DFT-PBEsol gives a neutral zirconium-site vacancy (site 1 of 2) in Zr$_{2}$TaWC$_{4}$ in P2/m (supercell size: 32 atoms) an average DOS within approximately ±0.4 eV of the Fermi level of 0.296 states/eV per atom.
DFT-r2SCAN gives P substituting for C in HfZr2CN2 in I4/mmm (1 in 5) an average DOS within approximately ±0.4 eV of the Fermi level of 0.278 states/eV per atom.
In experiments on Fe3Al (D03, Fm-3m), the ordered moment is 1.46 μB (for Fe, 298 K, A site, neutron diffraction). DFT (LDA) gives L12 Fe$_{3}$Al an average DOS within approximately ±0.4 eV of the Fermi level of 0.889 states/eV per atom, a DOS spin polarization near E$_{F}$ of -23.94 % and a largest on-site spin moment of 2.236 μB.
optB88-vdW gives Ca3Mg2Ag in P4/mmm an average DOS within approximately ±0.4 eV of the Fermi level of 0.768 states/eV per atom.
DFT-r2SCAN predicts that a substitutional silicon impurity at the germanium site (5-fold site) in Ca$_{2}$Zn$_{4}$AlGe$_{3}$ in P$\bar{4}$m2 (1 of 12 replaced) has an average DOS within approximately ±0.4 eV of the Fermi level of 0.176 states/eV per atom.
DFT-r2SCAN gives ZnWSe4 in Pnc2 an average DOS within approximately ±0.4 eV of the Fermi level of 0.357 states/eV per atom.
DFT-r2SCAN predicts that a substitutional barium impurity at the strontium site (18-fold site) in Sr$_{5}$InAl$_{8}$ in R$\bar{3}$m (1 of 20 replaced) has an average DOS within approximately ±0.4 eV of the Fermi level of 0.420 states/eV per atom.
DFT-PBEsol gives a neutral silver-site vacancy (5-fold site) in Ag$_{3}$As$_{2}$O$_{8}$ in P$\bar{1}$ (supercell size: 26 atoms) an average DOS within approximately ±0.4 eV of the Fermi level of 0.289 states/eV per atom.
OFR2 gives a neutral platinum-site vacancy (next to 1 S, 3 Se and 2 Te) in ordered PtS$_{0.25}$Se$_{1.25}$Te$_{0.5}$ in Pm (supercell size: 24 atoms) an average DOS within approximately ±0.4 eV of the Fermi level of 0.331 states/eV per atom.
r2SCAN+D3(BJ) gives a substitutional vanadium impurity at the titanium site in Ti$_{2}$PS$_{2}$ in R$\bar{3}$m (1 of 14 replaced) an average DOS within approximately ±0.4 eV of the Fermi level of 0.428 states/eV per atom, a DOS spin polarization near E$_{F}$ of 5.21 %, a M$_{tot}$ per cell of 2.162 μB and a largest on-site spin moment of 1.747 μB.
vdW-DF3-opt2 gives a neutral gallium antisite on the carbon site (site 1 of 2) in Hf$_{8}$Ga$_{2}$C$_{3}$N$_{3}$ in P$\bar{3}$m1 (supercell size: 48 atoms) an average DOS within approximately ±0.4 eV of the Fermi level of 0.297 states/eV per atom.
HISS predicts that a substitutional zirconium impurity at the strontium site in SrCuAl$_{2}$ in R$\bar{3}$m (1 of 8 replaced) has an average DOS within approximately ±0.4 eV of the Fermi level of 0.380 states/eV per atom.
DFT (LDA) predicts that a neutral native tin interstitial in ordered Sn$_{0.5}$Ge$_{0.25}$Si$_{0.25}$ in Pm (supercell size: 24 atoms) has an average DOS within approximately ±0.4 eV of the Fermi level of 0.194 states/eV per atom.
DFT-HSE06 predicts that Ga substituting for Ge (9-fold site) in Y5Ge6 in Cmmm (8.33% Ga) (remark: doubtful: the cells may differ in a second way, such as a distortion that only some of them made, so their differences needn't come from the stated change) has an average DOS within approximately ±0.4 eV of the Fermi level of 0.342 states/eV per atom.
vdW-DF-cx gives Co substituting for Ni in NiAlGe in F-43m (1 in 8) an average DOS within approximately ±0.4 eV of the Fermi level of 0.383 states/eV per atom.
HISS gives Ge5Si3C6 in Cm an average DOS within approximately ±0.4 eV of the Fermi level of 0.033 states/eV per atom.
DFT-r2SCAN predicts that B substituting for N (site 1 of 6) in Hf3Zr4CN6 in P1 (1 in 12) has an average DOS within approximately ±0.4 eV of the Fermi level of 0.274 states/eV per atom.
optB88-vdW gives Mn$_{3}$Fe$_{2}$Si$_{3}$ in P6$_{3}$/mcm an average DOS within approximately ±0.4 eV of the Fermi level of 0.901 states/eV per atom, a DOS spin polarization near E$_{F}$ of -32.61 % and a largest on-site spin moment of 2.690 μB.
optPBE-vdW predicts that YLu2Sc3Pd6 in Immm has an average DOS within approximately ±0.4 eV of the Fermi level of 0.690 states/eV per atom.
AM05 predicts that LaAgZn2 in Fm-3m has an average DOS within approximately ±0.4 eV of the Fermi level of 0.474 states/eV per atom.
r2SCAN+rVV10 predicts that Pt5Au4 in I4/mmm has an average DOS within approximately ±0.4 eV of the Fermi level of 0.907 states/eV per atom.
DFT-PBEsol predicts that La$_{4}$Ni$_{3}$CO$_{7}$ in Cmme (two dopants in close proximity) has an average DOS within approximately ±0.4 eV of the Fermi level of 0.439 states/eV per atom, a DOS spin polarization near E$_{F}$ of -10.49 %, a M$_{tot}$ per cell of 4.653 μB and a largest on-site spin moment of 0.493 μB.
WC predicts that HfTi$_{2}$TaN$_{4}$ in Pmm2 has an average DOS within approximately ±0.4 eV of the Fermi level of 0.405 states/eV per atom.
DFT-PBEsol predicts that a neutral lanthanum antisite on the magnesium site in MgLa$_{2}$Ge$_{2}$ in P4/mbm (supercell size: 30 atoms) has an average DOS within approximately ±0.4 eV of the Fermi level of 0.535 states/eV per atom.
r2SCAN+rVV10 gives Fe3PtPdNi3 in P4mm an average DOS within approximately ±0.4 eV of the Fermi level of 0.722 states/eV per atom, a DOS spin polarization near E$_{F}$ of -61.37 % and a largest on-site spin moment of 3.251 μB.
DFT-PBEsol predicts that a neutral nickel antisite on the platinum site in CoPtNi$_{2}$ in P4/mmm (supercell size: 32 atoms) has an average DOS within approximately ±0.4 eV of the Fermi level of 1.356 states/eV per atom, a DOS spin polarization near E$_{F}$ of -64.38 %, a M$_{tot}$ per cell of 29.31 μB and a largest on-site spin moment of 1.843 μB.
DFT-r2SCAN predicts that AuCu$_{2}$GeTe$_{4}$ in I$\bar{4}$2m has an average DOS within approximately ±0.4 eV of the Fermi level of 0.424 states/eV per atom.
rev-vdW-DF2 predicts that a neutral Ir vacancy (next to 8 Hf, 4 Ir and 2 Rh) in Hf6Ir5Rh in P-1 (24-atom cell) has an average DOS within approximately ±0.4 eV of the Fermi level of 0.532 states/eV per atom.
DFT-r2SCAN gives a neutral antimony-site vacancy in Y$_{5}$Ir$_{2}$Sb in Fmmm (supercell size: 32 atoms) an average DOS within approximately ±0.4 eV of the Fermi level of 0.815 states/eV per atom.
DFT-HSE06 gives a substitutional antimony impurity at the silicon site in A15 Nb$_{3}$Si (1 of 8 replaced) an average DOS within approximately ±0.4 eV of the Fermi level of 0.839 states/eV per atom.
AM05 predicts that MgLaAg in P31m has an average DOS within approximately ±0.4 eV of the Fermi level of 0.967 states/eV per atom.
DFT-r2SCAN gives a substitutional lead impurity at the platinum site (next to 6 Bi) in Pt$_{2}$Bi$_{3}$Te in P$\bar{3}$ (1 of 12 replaced) an average DOS within approximately ±0.4 eV of the Fermi level of 0.439 states/eV per atom.